First-principles data

Q: What does r2SCAN+rVV10 give for a short-circuited TaC(111)/Zn0.67Mg0.33O(0001)/TaC(111) capacitor with a wurtzite film and Ta-terminated electrodes (8 cation planes thick, ordered alloy with zigzag chains of the rarer cation, rock-salt TaC strained to fit the film, single domain, planes counted from the interface that the polarization points away from) (remark: not checked against measurements; an interface reacted)?
A: The mean cation Bader charge in cation plane 1 is 1.00 e, the mean cation Bader charge in cation plane 2 is 1.40 e, the mean cation Bader charge in cation plane 3 is 1.41 e, the mean cation Bader charge in cation plane 4 is 1.41 e, the mean cation Bader charge in cation plane 5 is 1.41 e and the mean cation Bader charge in cation plane 6 is 1.41 e.

Task: estimate the r2SCAN+rVV10 result for a polar Pca2_1 HfO2(111) slab between the (0001) faces of two ruthenium electrodes shorted together (6 cation planes thick, hcp Ru strained to fit the film, abrupt single-domain model, polarization counted from cubic fluorite, with 1/2 O removed for each outermost cation at its top interface, polarized toward the top interface, planes counted from the interface that the polarization points away from) (remark: not checked against measurements).
Answer: mean cation Bader charge in cation plane 1 2.56 e, mean cation Bader charge in cation plane 2 2.66 e, mean cation Bader charge in cation plane 3 2.66 e, mean cation Bader charge in cation plane 4 2.66 e, mean cation Bader charge in cation plane 5 2.66 e and mean cation Bader charge in cation plane 6 2.29 e

Q: What does r2SCAN+rVV10 give for a short-circuited Ni(001)/wurtzite AlN(0001)/Ni(001) capacitor (8 cation planes thick, fcc Ni strained to fit the film, abrupt single-domain model, planes counted from the interface that the polarization points away from) (remark: not checked against measurements; the electrode is strained by up to 5.8%)?
A: The mean cation Bader charge in cation plane 1 is 2.39 e, the mean cation Bader charge in cation plane 2 is 2.40 e, the mean cation Bader charge in cation plane 3 is 2.40 e, the mean cation Bader charge in cation plane 4 is 2.40 e, the mean cation Bader charge in cation plane 5 is 2.40 e and the mean cation Bader charge in cation plane 6 is 2.40 e.

Task: estimate the r2SCAN+rVV10 result for a shorted capacitor of wurtzite Al0.67Sc0.33N (0001) on Mo(110) and under Ti-ended TiN(111) (8 cation planes thick, ordered alloy with zigzag chains of the rarer cation, bcc Mo and rock-salt TiN strained to fit the film, abrupt single-domain model, polarized toward the top interface, planes counted from the interface that the polarization points away from) (remark: not checked against measurements; the top electrode is strained by up to 5.6%).
Answer: mean cation Bader charge in cation plane 1 2.18 e, mean cation Bader charge in cation plane 2 2.23 e, mean cation Bader charge in cation plane 3 2.23 e, mean cation Bader charge in cation plane 4 2.22 e, mean cation Bader charge in cation plane 5 2.22 e and mean cation Bader charge in cation plane 6 2.22 e

Task: estimate the r2SCAN+rVV10 result for a short-circuited CoAl(110)/wurtzite ZnO(0001)/CoAl(110) capacitor (8 cation planes thick, CsCl-type CoAl strained to fit the film, single domain, planes counted from the interface that the polarization points away from) (remark: not checked against measurements; an interface reacted).
Answer: mean cation Bader charge in cation plane 1 1.01 e, mean cation Bader charge in cation plane 2 1.26 e, mean cation Bader charge in cation plane 3 1.26 e, mean cation Bader charge in cation plane 4 1.26 e, mean cation Bader charge in cation plane 5 1.26 e and mean cation Bader charge in cation plane 6 1.26 e

Task: estimate the r2SCAN+rVV10 result for a short-circuited VN(111)/Al0.86Sc0.14N(0001)/VN(111) capacitor with a wurtzite film and V-terminated electrodes (8 cation planes thick, ordered alloy with zigzag chains of the rarer cation, rock-salt VN strained to fit the film, abrupt single-domain model, planes counted from the interface that the polarization points away from) (remark: not checked against measurements).
Answer: mean cation Bader charge in cation plane 1 2.29 e, mean cation Bader charge in cation plane 2 2.33 e, mean cation Bader charge in cation plane 3 2.33 e, mean cation Bader charge in cation plane 4 2.32 e, mean cation Bader charge in cation plane 5 2.32 e and mean cation Bader charge in cation plane 6 2.33 e

Q: What does r2SCAN+rVV10 give for a short-circuited Ni(111)/wurtzite ZnO(0001)/Ni(111) capacitor (8 cation planes thick, fcc Ni strained to fit the film, abrupt single-domain model, planes counted from the interface that the polarization points away from) (remark: not checked against measurements)?
A: The mean cation Bader charge in cation plane 1 is 1.25 e, the mean cation Bader charge in cation plane 2 is 1.26 e, the mean cation Bader charge in cation plane 3 is 1.27 e, the mean cation Bader charge in cation plane 4 is 1.27 e, the mean cation Bader charge in cation plane 5 is 1.27 e and the mean cation Bader charge in cation plane 6 is 1.27 e.

Q: What does r2SCAN+rVV10 give for a shorted capacitor of wurtzite Al0.67Sc0.33N (0001) on Pt(111) and under Zr-ended ZrN(111) (8 cation planes thick, ordered alloy with zigzag chains of the rarer cation, fcc Pt and rock-salt ZrN strained to fit the film, abrupt single-domain model, polarized toward the top interface, planes counted from the interface that the polarization points away from) (remark: not checked against measurements)?
A: The mean cation Bader charge in cation plane 1 is 2.23 e, the mean cation Bader charge in cation plane 2 is 2.23 e, the mean cation Bader charge in cation plane 3 is 2.23 e, the mean cation Bader charge in cation plane 4 is 2.23 e, the mean cation Bader charge in cation plane 5 is 2.24 e and the mean cation Bader charge in cation plane 6 is 2.23 e.

Q: What does r2SCAN+rVV10 give for a shorted capacitor of polar (Pca21) ZrO2 (001) between Ti-ended TiN(111) electrodes (8 cation planes thick, rock-salt TiN strained to fit the film, abrupt single-domain model, polarization counted from cubic fluorite, with 1/2 F added for each outermost cation at its top interface, polarized toward the top interface, planes counted from the interface that the polarization points away from) (remark: not checked against measurements)?
A: The mean cation Bader charge in cation plane 1 is 2.23 e, the mean cation Bader charge in cation plane 2 is 2.67 e, the mean cation Bader charge in cation plane 3 is 2.68 e, the mean cation Bader charge in cation plane 4 is 2.68 e, the mean cation Bader charge in cation plane 5 is 2.68 e and the mean cation Bader charge in cation plane 6 is 2.68 e.

Task: estimate the r2SCAN+rVV10 result for a short-circuited MoSi2(110)/wurtzite Al0.86B0.14N(0001)/MoSi2(110) capacitor (8 cation planes thick, ordered alloy with zigzag chains of the rarer cation, tetragonal MoSi2 strained to fit the film, abrupt single-domain model, planes counted from the interface that the polarization points away from) (remark: not checked against measurements; an electrode reconstructed).
Answer: mean cation Bader charge in cation plane 1 2.36 e, mean cation Bader charge in cation plane 2 2.36 e, mean cation Bader charge in cation plane 3 2.36 e, mean cation Bader charge in cation plane 4 2.36 e, mean cation Bader charge in cation plane 5 2.36 e and mean cation Bader charge in cation plane 6 2.36 e

Q: What does r2SCAN+rVV10 give for the CoSi2(001)/Pca2_1-Hf0.5Zr0.5O2(001)/CoSi2(001) junction in short circuit with Si termination of both electrodes (8 cation planes thick, ordered alloy, fluorite-type CoSi2 strained to fit the film, abrupt single-domain model, polarization counted from cubic fluorite, with 1/2 O added and 1/2 H added for each outermost cation at its top interface, polarized toward the top interface, planes counted from the interface that the polarization points away from) (remark: not checked against measurements; the electrode is strained by up to 5.1%; an electrode reconstructed)?
A: The mean cation Bader charge in cation plane 1 is 2.57 e, the mean cation Bader charge in cation plane 2 is 2.67 e, the mean cation Bader charge in cation plane 3 is 2.67 e, the mean cation Bader charge in cation plane 4 is 2.67 e, the mean cation Bader charge in cation plane 5 is 2.67 e and the mean cation Bader charge in cation plane 6 is 2.67 e.

Q: What does r2SCAN+rVV10 give for a short-circuited Ir(001)/KNbO3(001)/Ir(001) capacitor with a tetragonal P4mm film (16 cation planes thick, ending in NbO2 below and KO above, fcc Ir strained to fit the film, abrupt single-domain model, polarized toward the top interface, reached by spontaneous reversal from the opposite polarity, planes counted from the interface that the polarization points away from) (remark: not checked against measurements)?
A: The mean cation Bader charge in cation plane 1 is 2.56 e, the mean cation Bader charge in cation plane 2 is 0.83 e, the mean cation Bader charge in cation plane 3 is 2.85 e, the mean cation Bader charge in cation plane 4 is 0.83 e, the mean cation Bader charge in cation plane 5 is 2.85 e and the mean cation Bader charge in cation plane 6 is 0.83 e.